Crystal	Case	Functional	Remark	Result
initially clean Cu(100) after adsorption of 23.7 H atoms per nm²	cell area 1.01 nm²	r2SCAN+rVV10	a rebuilt layer, which a real surface needn't reach	q_Cu from Bader analysis before modification, averaged over surface Cu that will bond to 3 added H -0.01 e; mean Bader charge of surface Cu bonded to 3 added H, after modification 0.27 e; pre-modification average Cu–Cu back-bond distance (bonds that remain unbroken) at surface Cu sites that bind 3 added H 2.504 angstrom; avg. Cu-Cu back bond length, modified surface, intact bonds, surface Cu with 3 added H 2.565 angstrom
germanium (100) surface, initially bare with p(2×2) buckled dimers, after adsorption of 0.8 × 10¹⁴ HF molecules/cm²	cell area 1.28 nm²	r2SCAN+rVV10	-	q_Ge from Bader analysis before modification, averaged over surface Ge that will bond to 1 added F 0.10 e; mean Bader charge of surface Ge bonded to 1 added F, after modification 0.68 e; pre-modification average Ge–Ge back-bond distance (bonds that remain unbroken) at surface Ge sites that bind 1 added F 2.528 angstrom; avg. Ge-Ge back bond length, modified surface, intact bonds, surface Ge with 1 added F 2.475 angstrom
a rearranged form of amorphous InGaZnO4 with OH, after replacing 3.4 OH per nm² by F	1.16 nm² cell	r2SCAN+rVV10	one patch of a glass that a learned potential made	q_Ga from Bader analysis before modification, averaged over surface Ga that will bond to 1 added F 1.96 e; mean Bader charge of surface Ga bonded to 1 added F, after modification 1.99 e; mean Ga–O back-bond length before modification, for back bonds that stay intact, surface Ga bonded to 1 of the added F 1.843 angstrom; mean interatomic distance along intact Ga–O back bonds in the modified surface, for surface Ga binding 1 added F 1.838 angstrom
a rearranged form of amorphous HfO2 with F, after replacing 2.5 O per nm² by 2 F each	1.20 nm² cell	r2SCAN+rVV10	a rebuilt layer, which a real surface needn't reach; one patch of a glass that a learned potential made; the slab may be too thin	q_Hf from Bader analysis before modification, averaged over surface Hf that will bond to 2 added F 2.71 e; mean Bader charge of surface Hf bonded to 2 added F, after modification 2.77 e; mean interatomic distance prior to modification along the retained back-bonds to F and O neighbours, for surface Hf later bound to 2 newly introduced F 2.104 angstrom; modified-surface average length of uncleaved back bonds to fluorine and oxygen, for surface hafnium bound to 2 of the introduced fluorine atoms 2.111 angstrom
β-Si<sub>3</sub>N<sub>4</sub>(0001) with 6.0 NH<sub>2</sub> and 6.0 NH per nm², after adsorbing 2.7 HF per nm²	cell area 1.50 nm²	r2SCAN+rVV10	-	q_N from Bader analysis before modification, averaged over surface N that will bond to 1 added H -1.57 e; mean Bader charge of surface N bonded to 1 added H, after modification -1.34 e
Si<sub>0.5</sub>Ge<sub>0.5</sub>(100)-(2×1) surface with one H on each dimer atom, after I has replaced 6.5 H per nm²	cell area 1.23 nm²	r2SCAN+rVV10	one random arrangement of the alloy	q_Ge from Bader analysis before modification, averaged over surface Ge that will bond to 1 added I 0.14 e; mean Bader charge of surface Ge bonded to 1 added I, after modification 0.14 e; mean length of the intact back bonds to Ge, Si before the modification (surface Ge bonded to 1 I of the added atoms) 2.431 Å; mean length of the intact back bonds to Ge, Si after the modification (surface Ge bonded to 1 I of the added atoms) 2.456 Å
HCl-modified GaN(0001) (1.0 HCl adsorbed per nm², top Ga initially 75% OH-capped and 25% H<sub>2</sub>O-capped)	cell area 1.05 nm²	r2SCAN+rVV10	the polar slab has an unscreened field; the starting surface has a lower form	average Bader charge before modification on lifted surface O bonded to 1 added H -1.25 e; mean Bader charge after the modification, lifted surface O bonded to 1 H of the added atoms -1.23 e
pristine MgO(100) after adsorption of 11.4 HBr/nm²	cell area 1.41 nm²	r2SCAN+rVV10	a rebuilt layer, which a real surface needn't reach	q_O from Bader analysis before modification, averaged over surface O that will bond to 1 added H -1.74 e; mean Bader charge of surface O bonded to 1 added H, after modification -1.53 e; mean O–Mg back-bond length before modification, for back bonds that stay intact, surface O bonded to 1 of the added H 2.104 angstrom; mean interatomic distance along intact O–Mg back bonds in the modified surface, for surface O binding 1 added H 2.111 angstrom
pristine AlN(10-10) after adsorption of 6.5 HBr/nm²	cell area 0.93 nm²	r2SCAN+rVV10	-	q_N from Bader analysis before modification, averaged over surface N that will bond to 1 added H -2.42 e; mean Bader charge of surface N bonded to 1 added H, after modification -2.11 e; mean N–Al back-bond length before modification, for back bonds that stay intact, surface N bonded to 1 of the added H 1.804 angstrom; mean interatomic distance along intact N–Al back bonds in the modified surface, for surface N binding 1 added H 1.875 angstrom
initially bare bixbyite-type In<sub>2</sub>O<sub>3</sub>(111) after O → 2 Br exchange at 1.7 O sites per nm²	cell area 1.78 nm²	r2SCAN+rVV10	-	q_In from Bader analysis before modification, averaged over surface In that will bond to 1 added Br 1.92 e; mean Bader charge of surface In bonded to 1 added Br, after modification 1.91 e; mean In–O back-bond length before modification, for back bonds that stay intact, surface In bonded to 1 of the added Br 2.196 angstrom; mean interatomic distance along intact In–O back bonds in the modified surface, for surface In binding 1 added Br 2.186 angstrom
N-covered NiAl(110) at a coverage of 8.7 N atoms/nm², starting from the clean surface	cell area 0.92 nm²	r2SCAN+rVV10	a rebuilt layer, which a real surface needn't reach; r2SCAN+rVV10's magnetism here may be an artefact; this coverage is unstable against its neighbours, or a lower structure was missed	average Bader charge before modification on lifted surface Al bonded to 3 added N 1.51 e; mean Bader charge after the modification, lifted surface Al bonded to 3 N of the added atoms 2.39 e; ⟨d(Al–Ni)⟩ before modification (unbroken back bonds, lifted surface Al bound to 3 added N) 2.482 angstrom; ⟨d(Al–Ni)⟩ after modification (unbroken back bonds, lifted surface Al bound to 3 added N) 2.494 angstrom
rearranged form of fluorinated β-Ga2O3(010), with terminal F and bridging F, after replacing 4.4 O per nm² by 2 F each	cell area 1.37 nm²	r2SCAN+rVV10	a rebuilt layer, which a real surface needn't reach	q_Ga from Bader analysis before modification, averaged over surface Ga that will bond to 1 added F 2.03 e; mean Bader charge of surface Ga bonded to 1 added F, after modification 2.07 e; mean interatomic distance prior to modification along the retained back-bonds to F and O neighbours, for surface Ga later bound to 1 newly introduced F 1.954 angstrom; modified-surface average length of uncleaved back bonds to fluorine and oxygen, for surface gallium bound to 1 of the introduced fluorine atoms 1.942 angstrom
Cl-covered TiN(100) at a coverage of 2.8 Cl atoms/nm², starting from the clean surface	cell area 0.71 nm²	r2SCAN+rVV10	-	q_Ti from Bader analysis before modification, averaged over surface Ti that will bond to 1 added Cl 1.84 e; mean Bader charge of surface Ti bonded to 1 added Cl, after modification 1.97 e; mean Ti–N back-bond length before modification, for back bonds that stay intact, surface Ti bonded to 1 of the added Cl 2.092 angstrom; mean interatomic distance along intact Ti–N back bonds in the modified surface, for surface Ti binding 1 added Cl 2.152 angstrom
initially unpassivated, dimerized silicon (100) in the buckled p(2×2) structure, after adsorbing 6.8 bromine atoms per nm²	cell area 1.18 nm²	r2SCAN+rVV10	-	q_Si from Bader analysis before modification, averaged over surface Si that will bond to 1 added Br -0.01 e; mean Bader charge of surface Si bonded to 1 added Br, after modification 0.64 e; pre-modification average Si–Si back-bond distance (bonds that remain unbroken) at surface Si sites that bind 1 added Br 2.352 angstrom; avg. Si-Si back bond length, modified surface, intact bonds, surface Si with 1 added Br 2.375 angstrom
initially clean Al(100) after adsorption of 6.3 Cl atoms per nm²	cell area 1.27 nm²	r2SCAN+rVV10	a rebuilt layer, which a real surface needn't reach	average Bader charge before modification on lifted surface Al bonded to 1 added Cl 0.00 e
HCl/m-ZrO<sub>2</sub>(-111) at a coverage of 10.5 HCl per nm², starting from the clean surface	cell area 1.33 nm²	r2SCAN+rVV10	a rebuilt layer, which a real surface needn't reach	average Bader charge before modification on lifted surface O bonded to 3 added H -1.21 e; mean Bader charge after the modification, lifted surface O bonded to 3 H of the added atoms -1.21 e
originally adsorbate-free (101) facet of anatase TiO<sub>2</sub> after an uptake of 7.8 HF per nm²	cell area 1.16 nm²	r2SCAN+rVV10	a rebuilt layer, which a real surface needn't reach	q_Ti from Bader analysis before modification, averaged over surface Ti that will bond to 1 added F 2.31 e; mean Bader charge of surface Ti bonded to 1 added F, after modification 2.40 e; mean Ti–O back-bond length before modification, for back bonds that stay intact, surface Ti bonded to 1 of the added F 1.956 angstrom; mean interatomic distance along intact Ti–O back bonds in the modified surface, for surface Ti binding 1 added F 1.950 angstrom
F/NiSi(010) (coverage 14.2 atoms nm⁻², clean starting surface, Pnma cell with b shortest)	cell area 1.13 nm²	r2SCAN+rVV10	a rebuilt layer, which a real surface needn't reach; the starting surface has a lower form	q_Ni from Bader analysis before modification, averaged over surface Ni that will bond to 2 added F -0.53 e; mean Bader charge of surface Ni bonded to 2 added F, after modification -0.08 e; mean Ni–Si back-bond length before modification, for back bonds that stay intact, surface Ni bonded to 2 of the added F 2.219 angstrom; mean interatomic distance along intact Ni–Si back bonds in the modified surface, for surface Ni binding 2 added F 2.325 angstrom
initially clean W(110) after adsorption of 3.5 H atoms per nm²	cell area 0.85 nm²	r2SCAN+rVV10	-	q_W from Bader analysis before modification, averaged over surface W that will bond to 1 added H -0.07 e; mean Bader charge of surface W bonded to 1 added H, after modification 0.09 e; pre-modification average W–W back-bond distance (bonds that remain unbroken) at surface W sites that bind 1 added H 2.717 angstrom; avg. W-W back bond length, modified surface, intact bonds, surface W with 1 added H 2.723 angstrom
initially clean (0001) facet of α-phase Al<sub>2</sub>O<sub>3</sub> with HCl adsorbed to a surface density of 7.3 × 10¹⁴ molecules/cm²	cell area 1.37 nm²	r2SCAN+rVV10	a rebuilt layer, which a real surface needn't reach	q_Al from Bader analysis before modification, averaged over surface Al that will bond to 1 added Cl 2.55 e; mean Bader charge of surface Al bonded to 1 added Cl, after modification 2.56 e; mean Al–O back-bond length before modification, for back bonds that stay intact, surface Al bonded to 1 of the added Cl 1.687 angstrom; mean interatomic distance along intact Al–O back bonds in the modified surface, for surface Al binding 1 added Cl 1.776 angstrom
monolayer MoS<sub>2</sub> with Cl_S substitutions at a density of 5.7 nm⁻²	cell area 1.40 nm²	r2SCAN+rVV10	a rebuilt layer, which a real surface needn't reach	q_Mo from Bader analysis before modification, averaged over surface Mo that will bond to 1 added Cl 1.33 e; mean Bader charge of surface Mo bonded to 1 added Cl, after modification 1.33 e; mean Mo–S back-bond length before modification, for back bonds that stay intact, surface Mo bonded to 1 of the added Cl 2.403 angstrom; mean interatomic distance along intact Mo–S back bonds in the modified surface, for surface Mo binding 1 added Cl 2.413 angstrom
initially bare Ni(111), after adsorbing 1.6 Cl per nm²	0.62 nm² cell	r2SCAN+rVV10	-	q_Ni from Bader analysis before modification, averaged over surface Ni that will bond to 1 added Cl -0.04 e; mean Bader charge of surface Ni bonded to 1 added Cl, after modification 0.11 e; pre-modification average Ni–Ni back-bond distance (bonds that remain unbroken) at surface Ni sites that bind 1 added Cl 2.446 angstrom; avg. Ni-Ni back bond length, modified surface, intact bonds, surface Ni with 1 added Cl 2.468 angstrom
initially clean Ru(0001) after adsorption of 11.9 O atoms per nm²	cell area 0.76 nm²	r2SCAN+rVV10	-	q_Ru from Bader analysis before modification, averaged over surface Ru that will bond to 2 added O -0.06 e; mean Bader charge of surface Ru bonded to 2 added O, after modification 0.52 e; pre-modification average Ru–Ru back-bond distance (bonds that remain unbroken) at surface Ru sites that bind 2 added O 2.656 angstrom; avg. Ru-Ru back bond length, modified surface, intact bonds, surface Ru with 2 added O 2.680 angstrom
cubic TaN(100) + 20.8 Cl/nm² (adsorbed on the bare surface)	cell area 0.77 nm²	r2SCAN+rVV10	a rebuilt layer, which a real surface needn't reach; r2SCAN+rVV10's magnetism here may be an artefact; the slab may be too thin; the starting surface has a lower form	average Bader charge before modification on lifted surface Ta bonded to 1 added Cl 1.65 e; mean Bader charge after the modification, lifted surface Ta bonded to 1 Cl of the added atoms 2.21 e; ⟨d(Ta–N)⟩ before modification (unbroken back bonds, lifted surface Ta bound to 1 added Cl) 2.233 angstrom; ⟨d(Ta–N)⟩ after modification (unbroken back bonds, lifted surface Ta bound to 1 added Cl) 2.209 angstrom